Simulation summary

* NH3-mediated Ge–O bond hydrolysis in Ge(OH)3–OGe(OH)3 (GeO2 cluster model) in water, explicit solvation by 3 further H2O, 1 mol dm⁻³ etchant, by an associative mechanism: PBE0-D3(BJ)/SMD//B3LYP-D4 (remark: this method missed its lab check; the change with temperature is unreliable) log10 of the Eyring rate per bond in s⁻¹ (80 °C, 1 mol/L of etchant) 6.5
* aqueous cleavage of the Al-O bond of Al(OH)2(H2O)-OSi(OH)3 (a cluster model of a silicate of Al) by water, model with 3 extra explicit waters, bond hydrolysis in pure water: ωB97M-V/C-PCM//B3LYP-D4 (remark: this method missed its lab check; the change with temperature is unreliable; the metal has fewer neighbors than in many solids, so may react far more easily than its film; the metal may hold too few waters; ωB97M-V's barriers on metals are below measured ones; forms with a further bridge, which can be much lower, were left out) log10 of the Eyring rate per bond in s⁻¹ (80 °C, in pure water) 6.8, log10 of the Eyring rate per bond in s⁻¹ (160 °C, in pure water) 6.8
* breaking of the Ge-S bond in a cluster model of GeS2, GeH2(OH)-SGeH3, on reaction with HCl in the aqueous phase, 1 M pre-complexed etchant, +3 explicit H2O, direct reaction, no adduct formed: LC-ωPBE-D3(BJ)/SMD//B3LYP-D4 (remark: this method missed its lab check; the change with temperature is unreliable) log10 of the Eyring rate per bond in s⁻¹ (80 °C, 1 mol/L of preassociated etchant) 2.7
* H3O⁺-assisted Si–O bond scission by aqueous HF in the SiF3–OB(OH)2 cluster model of borosilicate glass, 3 additional explicit water molecules, 1 M preassociated etchant, associative pathway: r2SCAN-D4/SMD//B3LYP-D4 (remark: this method missed its lab check; the change with temperature is unreliable) log10 of the Eyring rate per bond in s⁻¹ (80 °C, 1 mol/L of preassociated etchant) 5.0
* aqueous oxidation of the Si-H bond of Si(BH3⁻)(SiH3)(OH)-H (a cluster model of silicon with boron) by HO2⁻, 3 more waters included explicitly, 1 mol dm⁻³ etchant, oxidation proceeds stepwise: DLPNO-CCSD(T)/CBS//B3LYP-D4 plus ωB97M-V/SMD solvation (remark: this method missed its lab check; the change with temperature is unreliable; continuum solvation is poor at so high a charge) log10 of the Eyring rate per bond in s⁻¹ (80 °C, 1 mol/L of etchant) -1.2
* the aqueous cleavage of the Ge-O bond of GeCl2(OH)-OGeH3 (a cluster model of GeO2) by water, 3 further explicit waters, in pure water, associative path: ωB97M-V/C-PCM//B3LYP-D4 (remark: this method missed its lab check; the change with temperature is unreliable) log10 of the Eyring rate per bond in s⁻¹ (80 °C, in pure water) 7.1, log10 of the Eyring rate per bond in s⁻¹ (160 °C, in pure water) 6.5
* F⁻ attack on a Si(SiH3)2(OH)-GeH3 cluster representing SiGe with Si–Ge bond rupture in aqueous medium, explicit solvation by 3 further H2O, 1 mol dm⁻³ etchant, by an associative mechanism: PBE0-D3(BJ)/SMD//B3LYP-D4 (remark: this method missed its lab check; the change with temperature is unreliable; rough, as its top isn't a saddle; a lower path may exist; ωB97M-V's barriers for Ge and SiGe are far above those from measured etch rates) log10 of the Eyring rate per bond in s⁻¹ (80 °C, 1 mol/L of etchant) 0.9
* the aqueous cleavage of the Si-O bond of Si(OH)F2-OSiH3 (a cluster model of SiO2) by water, 3 further explicit waters, in pure water, associative path: DLPNO-CCSD(T)/CBS//B3LYP-D4 plus ωB97M-V/SMD solvation (remark: this method missed its lab check; the change with temperature is unreliable) log10 of the Eyring rate per bond in s⁻¹ (80 °C, in pure water) 4.0, log10 of the Eyring rate per bond in s⁻¹ (160 °C, in pure water) 3.9
* hydrolysis of the Si–Ge bond in the SiGe cluster model Si(GeH3)2(OH)-GeH3 by H2O in aqueous solution, neat H₂O, associative path, 3 added explicit H₂O: r2SCAN-D4/SMD//B3LYP-D4 (remark: this method missed its lab check; the change with temperature is unreliable; a lower path may exist; ωB97M-V's barriers for Ge and SiGe are far above those from measured etch rates) log10 of the Eyring rate per bond in s⁻¹ (80 °C, in pure water) -0.4, log10 of the Eyring rate per bond in s⁻¹ (160 °C, in pure water) 0.5
* the aqueous oxidation of the Ge-Si bond of Ge(SiH3)(OH)2-SiH3 (a cluster model of SiGe) by H2O2, 2 further explicit waters, etchant at 1 mol/L, multistep oxidation: r2SCAN-D4/SMD//B3LYP-D4 (remark: this method missed its lab check; the change with temperature is unreliable; ωB97M-V's barriers for Ge and SiGe are far above those from measured etch rates) log10 of the Eyring rate per bond in s⁻¹ (80 °C, 1 mol/L of etchant) 1.3
* breaking of the W-O bond in a cluster model of WO3, WO2(OH)-OWO2OH, on reaction with H2SO4 in the aqueous phase, 3 additional explicit water molecules, 1 M preassociated etchant, incoming ligand binds to the metal first: ωB97M-V/C-PCM//B3LYP-D4 (remark: this method missed its lab check; the change with temperature is unreliable; a lower path may exist; the metal has fewer neighbors than in many solids, so may react far more easily than its film; the metal may hold too few waters; ωB97M-V's barriers on metals are below measured ones; forms with a further bridge, which can be much lower, were left out) log10 of the Eyring rate per bond in s⁻¹ (80 °C, 1 mol/L of preassociated etchant) 5.5, log10 of the Eyring rate per bond in s⁻¹ (160 °C, 1 mol/L of preassociated etchant) 7.0
* aqueous cleavage of the Si-F bond of Si(OH)3-F by water (helped by F⁻), explicit solvation by 3 further H2O, 1 mol dm⁻³ etchant, by an associative mechanism: ωB97M-V/C-PCM//B3LYP-D4 (remark: this method missed its lab check; the change with temperature is unreliable) log10 of the Eyring rate per bond in s⁻¹ (80 °C, 1 mol/L of etchant) 3.3